First-principles data

r²SCAN+rVV10 predicts that pseudomorphic Zn/Mg(0001) (3 monolayers) has a surface work function of 4.20 eV, a shortest distance between the first layer and substrate Mg atoms of 2.82 Å and an abs(m_s) per atom in the topmost layer, Hirshfeld partitioning of 0.00 Bohr magnetons.
rev-vdW-DF2 predicts that the I adatom layer on the Si/Ti-terminated TiSi2(131) slab (Strukturbericht C54, bulk lattice parameters a < b < c) (1.11 nm² cell) has an electron work function at a surface coverage of 6.3 nm⁻² of 5.05 eV, a layer-averaged Bader charge of the adsorbates at a surface density of 6.3 nm⁻² of -0.37 e, an electron work function at a surface coverage of 7.2 nm⁻² of 5.08 eV, a layer-averaged Bader charge of the adsorbates at a surface density of 7.2 nm⁻² of -0.36 e, an electron work function at a surface coverage of 8.1 nm⁻² of 4.92 eV and a layer-averaged Bader charge of the adsorbates at a surface density of 8.1 nm⁻² of -0.35 e.
PBEsol on rescaled r²SCAN geometries gives an isolated 1.42 nm thick (100) slab of molybdenum (Im-3m) (9 atomic layers) (remark: this method missed its lab check on elements' work functions) a Φ of 4.00 eV.
rev-vdW-DF2 predicts that AlF on Rh(211) (1.07 nm² cell) (remark: lies above a mixture of thinner and denser layers in rev-vdW-DF2) has an electron work function at a surface coverage of 3.7 nm⁻² of 5.57 eV, a layer-averaged Bader charge of the adsorbates at a surface density of 3.7 nm⁻² of 1.11 e, an electron work function at a surface coverage of 6.6 nm⁻² of 5.71 eV, a layer-averaged Bader charge of the adsorbates at a surface density of 6.6 nm⁻² of 1.18 e, an electron work function at a surface coverage of 7.5 nm⁻² of 6.05 eV and a layer-averaged Bader charge of the adsorbates at a surface density of 7.5 nm⁻² of 1.19 e.